First-principles data

Compound & Symmetry & System & Theory & Remark & Result & experiment \\
\hline
MgZn2O3 & I-4m2 & +3% uniaxial strain along [001] & DFT-PBEsol & - & speed of sound (longitudinal, polycrystalline) 6.316 km s⁻¹; transverse elastic wave velocity in the polycrystal 2.936 km s⁻¹; Debye temperature (elastic) 431.6 K & - \\
cubic WRu$_{2}$Pt & Fm$\bar{3}$m & - & DFT-PBE & - & density of states within about 0.2 eV of the Fermi energy 1.079 states/eV per atom; Fermi velocity averaged over the Fermi surface 3.679 10⁵ m/s & - \\
rhombohedral Mg$_{2}$Ni$_{3}$B & R$\bar{3}$m & - & DFT-PBEsol & - & ρ 5.704 g cm⁻³; ⟨d$_{NN}$⟩ 2.309 Å; cell length a 4.824 Å; cell parameter along the c axis 10.21 Å; average distance from the B site to its 6 nearest neighbors 2.198 Å & - \\
defect chalcopyrite CdGa$_{2}$S$_{4}$ & I$\bar{4}$ & under 3 GPa & DFT-PBEsol & - & Debye temperature (elastic) 287.7 K & CdGa2S4 (phase not stated) at ambient pressure: Debye temperature = 373 K (80 K, calorimetric, effective value from heat capacity at the stated temperature) \\
tetragonal IrO$_{2}$ & P4$_{2}$/mnm & under 3 GPa & PET-OMAD-S (machine-learned potential) & - & bulk elastic modulus 300 GPa & - \\
trigonal CdZnTe$_{2}$ & P3m1 & - & PET-OMAD-S (machine-learned potential) & without LO-TO splitting & ω$_{max}$(Γ) 176 cm^-1 & - \\
hexagonal NbVN$_{2}$ & P$\bar{6}$m2 & - & DFT-PBEsol & doubtful & bulk resistivity at room temperature 31.0 μΩ·cm & - \\
rhombohedral Al$_{4}$C$_{3}$ & - & biaxially strained by -1.6% in the (0001) plane & DFT-PBEsol & - & lowest Γ-point phonon frequency excluding acoustic modes (imaginary reported as negative) 165.4 cm^-1; orientation-averaged phonon thermal conductivity at 300 K 31.54 W m-1 K-1; κ$_{L}$ perpendicular to c at 300 K 34.10 W m-1 K-1; c-axis phonon thermal conductivity κ$_{ph}$ at T = 300 K 26.43 W m-1 K-1; orientation-averaged phonon thermal conductivity at 300 K for isotopically pure material 31.62 W m-1 K-1 & - \\